Computed values

According to the study of a defect (r²SCAN+rVV10, against HSE06's band edges, with one trapped carrier's self-interaction removed), an interstitial hydrogen atom (Hᵢ) in PrSbO₄ (space group P2₁/c) has a defect's formation energy in mid-gap, under the growth that favours it of -0.36 eV. At the the study of a defect (r²SCAN, against HSE06's band edges) level, Na on Mg's site in Mg2ZnAs2 (space group P3m1) shows a defect's formation energy in mid-gap, under the growth that favours it of -0.17 eV. According to the study of a defect (r²SCAN, against HSE06's band edges), an oxygen self-interstitial (Oᵢ) in MgSiO₃ (space group Pbcn) has a defect's formation energy in mid-gap, under the growth that favours it of 1.96 eV and an interstitial's formation energy in mid-gap, from its element of 0.86 eV. According to the study of a defect (r²SCAN+rVV10, against HSE06's band edges), Fe on Si's site in Cd2SnSiAs4 (space group I-4) has a defect's formation energy in mid-gap, under the growth that favours it of 1.30 eV. According to the study of a defect (r²SCAN+rVV10, against HSE06's band edges), substitutional gold on the indium site (AuIn) in AgHg₂InS₄ (space group Cm) has a defect's formation energy in mid-gap, under the growth that favours it of 1.28 eV. At the the study of a defect (r²SCAN, against HSE06's band edges) level, substitutional magnesium on the gallium site (MgGa) in Ag₂Ga₂SeS₃ (space group C2) shows a defect's formation energy in mid-gap, under the growth that favours it of 0.41 eV and a defect's formation energy in mid-gap on its cheapest site, under the growth that favours it of 0.41 eV. According to the study of a defect (r²SCAN, against HSE06's band edges), an interstitial sulfur atom (Sᵢ) in Bi₂MoO₆ (space group Aea2) has a defect's formation energy in mid-gap, under the growth that favours it of 0.61 eV and an interstitial's formation energy in mid-gap, from its element of 0.38 eV. According to the study of a defect (r²SCAN+rVV10, against HSE06's band edges), interstitial H in Ag2SnTe2S (space group Cmc21) has a defect's formation energy in mid-gap, under the growth that favours it of 1.34 eV. According to the study of a defect (r²SCAN, against HSE06's band edges), Ir on Ge's site in MgGeAs2 (space group I-42d) has a defect's formation energy in mid-gap, under the growth that favours it of 3.11 eV. At the the study of a defect (r²SCAN+rVV10, against HSE06's band edges) level, an interstitial aluminum atom (Alᵢ) in BiIn₃S₄ (space group Cc) shows a defect's formation energy in mid-gap, under the growth that favours it of 0.29 eV and an interstitial's formation energy in mid-gap, from its element of -1.30 eV. At the the study of a defect (r²SCAN, against HSE06's band edges) level, substitutional zinc on the antimony site (ZnSb) in La₃Sb₅O₁₂ (space group I4̄3m) shows a defect's formation energy in mid-gap, under the growth that favours it of 0.72 eV and a defect's formation energy in mid-gap on its cheapest site, under the growth that favours it of 0.72 eV. At the the study of a defect (r²SCAN+rVV10, against HSE06's band edges) level, interstitial Be in Cu2CdGeTe4 (space group I-42m) shows a defect's formation energy in mid-gap, under the growth that favours it of 2.50 eV and an interstitial's formation energy in mid-gap, from its element of 1.72 eV.